| Formula | System | Method | Remark | (0/-1) charge transition level above the Si VBM [eV] |
|---|---|---|---|---|
| regular Si-Si bond with added OH near the interface of nitrided SiO2 on Si(001) | z = 1.2 Å into Si, with z = 0 at interface 1 | HSE06 | one site in one model; a metastable level; a lower structure may be missing; its rebonding leaves an atom further out short of a bond; the defect moves or rebonds away from this site; this method missed its lab check | 0.87 |